Within TASK on r2SCAN+rVV10 geometries, HfS2 (P-3m1) with Cl replacing 2.08% of the S atoms, i.e. 6.2×10²⁰ Cl atoms per cm³ (bulk layered host at its undoped r2SCAN+rVV10 lattice constants, regularly spaced neutral dopants, without spin-orbit effects) (remark: not checked against measurements) is found to have a number of conduction electrons per impurity atom of 1.

Within LAK on r2SCAN geometries, Ta_Ti-doped TiO2 anatase (I41/amd) at 6.25% Ti-site occupancy (1.8×10^21 cm^-3) (non-SOC calculation, ordered array of neutral impurities, host at its undoped r2SCAN lattice constants) (remark: not checked against measurements) is found to have a number of conduction electrons per impurity atom of 1.

Within HSE06 on r2SCAN geometries, AlP (F-43m) with Se replacing 1.56% of the P atoms (3.8×10²⁰ cm⁻³) (non-SOC calculation, ordered array of neutral impurities, host at its undoped r2SCAN lattice constants) (remark: not checked against measurements) is found to have a number of conduction electrons per impurity atom of 1 and a calculated Eg (undoped host) of 2.286 eV.